| compound | case | theory | remark | result |
|---|---|---|---|---|
| amorphous InGaZnO4 with one O atom replaced by Cl | at an O site originally bonded to Ga at 1.93 Å, Zn at 1.95 Å, Ga at 1.97 Å, Fermi level at the conduction band minimum, against ½Cl2 and ½O2 | HSE06 (relaxed in HSE06) | a learned potential made the glass; not checked against measurements; one site in one model | formation energy (charge +1) 0.91 eV |
| CH2CH2CHC(ads) on Ru(0001) | - | RPBE//rev-vdW-DF2 | the same calculation in rev-vdW-DF2 missed its lab check | formation energy (against CH4(g) and H2(g)) 4.32 eV |